| Formula | Space group | System | Theory | Result |
|---|---|---|---|---|
| Y4Ag2ZnGa | R-3m | +3.38% shear strain between [1-100] and [11-20] | r²SCAN-L | calculated bandgap energy 0.00 eV |
| β-molybdenum disilicide | - | under uniaxial strain of -3% in the [0001] direction | PBEsol+DMFT | maximum dynamically screened moment of a d shell in the paramagnetic state 0.000 μB; maximum equal-time d-shell moment 1.670 μB |